DFT results

Formula & Space group & Case & Theory & Remark & Effective formation energy (stoichiometric crystal at 300 °C) [eV] \\
\hline
WSi2 & I4/mmm & W on Si's site paired with one Si vacancy & DFT (PBEsol) & the same calculation in r2SCAN missed its lab check on diffusion in compounds; may not be converged with the cell's size & 5.15 \\